Mg$_2$ZrPt$_3$ [#123] / PBEsol / polycrystalline P-wave velocity 4.029 km/s
Ba$_2$Al$_3$Si [#187] / PET-OMAD-S (machine-learned potential) (remark: without LO-TO splitting) / highest Γ-point phonon frequency 354 1/cm
Ca2ZnNi2 [Immm] / PBEsol / mean density of states in a window of roughly ±0.2 eV centred on E$_F$ 0.515 states/eV per atom / Voigt–Reuss–Hill shear modulus 31.41 GPa / VRH Young's modulus 81.58 GPa / Poisson's ratio (Voigt–Reuss–Hill average) 0.298 / polycrystalline P-wave velocity 4.804 km/s / v$_t$ (polycrystal) 2.575 km/s
Sc$_2$PdAg [#123] / PBEsol / electron-phonon resistivity at 300 K 18 μΩ·cm
Pt$_6$SnPb$_5$ [#155] / PBEsol / ΔH$_f$ -0.3 eV atom⁻¹
AgCuSn$_4$ [#123] / r²SCAN (remark: without LO-TO splitting) / highest Γ-point phonon frequency 142 1/cm
chalcopyrite CdSiAs$_2$, -1% (100) biaxial strain / PET-MAD-S 1.6 (machine-learned potential) / E(ε) − E(0) 1.425 meV atom⁻¹ / ⟨σ$_∥$⟩ (tension positive) -0.946 GPa
Sc$_2$GeSe$_4$ [#227] / r²SCAN / cell volume per atom 26 Å3/atom
CaPt$_3$P [#107] / rev-vdW-DF2 / mean density of states in a window of roughly ±0.2 eV centred on E$_F$ 0.585 states/eV per atom
Tl2ZrCl4IBr [Cm], +1.5% biaxial strain in the (001) plane / r²SCAN / a 13.37 angstrom / cell length b 7.290 angstrom / unit cell dimension c 7.283 angstrom / volumetric mass density 4.795 g/cm³ / average nearest-neighbour interatomic distance 2.733 angstrom / minimum first-shell distance around Cl 2.465 angstrom
LuBiO3 [R-3], at 2 GPa / HSE06 / computed E$_g$ 3.6 eV
Pd5Li [Cmmm] / PBEsol / cell volume per atom 14 Å3/atom